First-principles data

Q: What does PBEsol give for a neutral tantalum vacancy in TaZn<sub>2</sub>Ga<sub>4</sub> intermetallic (space group I4/mmm, #139) (28-atom cell, chemical potentials of the pure elements) (remark: doubtful)?
A: The formation energy E<sub>f</sub> is 0.91 eV.

Task: estimate the SevenNet-l3i5+D3(BJ) (machine-learned potential) result for neutral antisite aluminum on the scandium sublattice (site 2 of 2) in scandium aluminum nitride (ScAl<sub>2</sub>N<sub>3</sub>) (space group Cm, #8) (36-atom cell, chemical potentials of the pure elements).
Answer: formation energy E<sub>f</sub> 0.10 eV

Q: What does PBEsol give for a neutral cadmium vacancy (site 2 of 8) in ordered CdSe<sub>0.625</sub>Te<sub>0.375</sub> (space group P3m1, #156) (48-atom cell, chemical potentials of the pure elements)?
A: The formation energy E<sub>f</sub> is 2.06 eV.

Q: What does PBEsol give for a neutral oxygen vacancy (next to 2 Hf and 2 Zn) in zinc hafnium tin oxide (Zn<sub>4</sub>HfSnO<sub>8</sub>) (space group P2/m, #10) (28-atom cell, chemical potentials of the pure elements)?
A: The formation energy E<sub>f</sub> is 5.15 eV.

Q: What does r²SCAN give for a neutral vanadium vacancy (next to 6 Cr, 2 Ru and 6 V) in V<sub>4</sub>Cr<sub>3</sub>Ru intermetallic (space group Pmmm, #47) (32-atom cell, chemical potentials of the pure elements)?
A: The formation energy E<sub>f</sub> is 4.25 eV.

Q: What does OFR2 give for a neutral As vacancy in Ti3AsN (space group Cmcm) (30-atom cell, from the pure elements) (remark: doubtful: it includes the strain energy of another functional's geometry)?
A: The formation energy E<sub>f</sub> is 3.59 eV.

Q: What does PBEsol give for a neutral niobium vacancy (site 5 of 5) in Nb<sub>14</sub>ZnSn intermetallic (space group P4/mmm, #123) (32-atom cell, chemical potentials of the pure elements)?
A: The formation energy E<sub>f</sub> is 2.44 eV.

Q: What does optB88-vdW give for a neutral O interstitial in Lu2O2S (space group P-3m1) (30-atom cell, from the pure elements) (remark: doubtful: it includes the strain energy of another functional's geometry)?
A: The formation energy E<sub>f</sub> is -0.45 eV.

Q: What does BEEF-vdW give for a neutral nitrogen vacancy (next to 1 Al and 3 Ga) in Ga<sub>4</sub>Al<sub>3</sub>N<sub>3</sub>P<sub>4</sub> (space group Cm, #8) (42-atom cell, chemical potentials of the pure elements) (remark: doubtful: it includes the strain energy of another functional's geometry)?
A: The formation energy E<sub>f</sub> is 2.65 eV.

Q: What does r2SCAN+SOC give for a neutral sulfur vacancy (site 3 of 3) in yttrium sulfide (Y<sub>8</sub>S<sub>7</sub>) (space group I4/mmm, #139) (S-rich environment, 30 atoms per supercell) (remark: doubtful: it includes the strain energy of another functional's geometry)?
A: The formation energy E<sub>f</sub> is 4.53 eV.

Task: estimate the PET-MAD-S 1.6 (machine-learned potential) result for a neutral lanthanum vacancy in strontium lanthanum gold germanide (SrLaAuGe) (space group F-43m, #216) (32-atom cell, chemical potentials of the pure elements).
Answer: formation energy E<sub>f</sub> 2.60 eV

Task: estimate the r²SCAN result for a neutral Al vacancy (4-fold site) in Al4Ta2C5 (space group C2/m) (33-atom cell, from the pure elements).
Answer: formation energy E<sub>f</sub> 4.58 eV

Task: estimate the HSE06 result for a neutral O interstitial in Y7Rh3 (space group P63mc) (40-atom cell, Y-rich) (remark: doubtful: it includes the strain energy of another functional's geometry).
Answer: formation energy E<sub>f</sub> -5.26 eV

Q: What does r²SCAN give for a neutral arsenic vacancy in RuAsP (space group P2/m, #10) (24-atom cell, chemical potentials of the pure elements)?
A: The formation energy E<sub>f</sub> is 3.27 eV.

Q: What does PBEsol give for a neutral Zn vacancy in CaAg8Zn4 (space group C2/m) (26-atom cell, from the pure elements)?
A: The formation energy E<sub>f</sub> is 1.00 eV.

Q: What does HSE06 give for a neutral oxygen vacancy (site 2 of 3) in niobium titanium oxide (NbTi<sub>3</sub>O<sub>8</sub>) (space group C2/m, #12) (36-atom cell, chemical potentials of the pure elements) (remark: doubtful: it includes the strain energy of another functional's geometry)?
A: The formation energy E<sub>f</sub> is 5.52 eV.

Q: What does PET-OMat-S (machine-learned potential) give for a neutral arsenic vacancy (site 3 of 5) in ordered Ga<sub>0.125</sub>Al<sub>0.875</sub>As (space group Amm2, #38) (64-atom cell, chemical potentials of the pure elements)?
A: The formation energy E<sub>f</sub> is 3.66 eV.

Q: What does PET-OMat-S (machine-learned potential) give for neutral antisite zirconium on the hafnium sublattice in hafnium zirconium molybdenum nitride (HfZr<sub>2</sub>MoN<sub>4</sub>) (space group P3m1, #156) (32-atom cell, chemical potentials of the pure elements)?
A: The formation energy E<sub>f</sub> is -0.02 eV.

Q: What does HSE06 give for neutral antisite antimony on the gallium sublattice (site 2 of 4) in ordered GaAs<sub>0.125</sub>Sb<sub>0.875</sub> (space group P2, #3) (32-atom cell, chemical potentials of the pure elements) (remark: doubtful: it includes the strain energy of another functional's geometry)?
A: The formation energy E<sub>f</sub> is 2.36 eV.

Task: estimate the r2SCAN+SOC result for a neutral scandium vacancy (next to 1 Au, 3 S and 2 Se) in Sc<sub>4</sub>AuSeS<sub>2</sub> (space group P2/m, #10) (32-atom cell, chemical potentials of the pure elements).
Answer: formation energy E<sub>f</sub> 1.62 eV

Task: estimate the r²SCAN result for a neutral carbon vacancy in TiMoCN (space group P3, #143) (36-atom cell, chemical potentials of the pure elements).
Answer: formation energy E<sub>f</sub> -0.25 eV

Task: estimate the LDA result for a neutral V interstitial in VSiC2 (space group P3m1) (48-atom cell, from the pure elements) (remark: doubtful: it includes the strain energy of another functional's geometry).
Answer: formation energy E<sub>f</sub> 0.02 eV

Task: estimate the r²SCAN result for a neutral zirconium vacancy in ordered MgZr<sub>0.5</sub>Ti<sub>0.5</sub>N<sub>2</sub> (space group P2/m, #10) (48-atom cell, chemical potentials of the pure elements).
Answer: formation energy E<sub>f</sub> 11.07 eV

Task: estimate the PET-OMat-S (machine-learned potential) result for a neutral aluminum vacancy in ZrPtCuAl intermetallic (space group F-43m, #216) (32-atom cell, chemical potentials of the pure elements).
Answer: formation energy E<sub>f</sub> 1.30 eV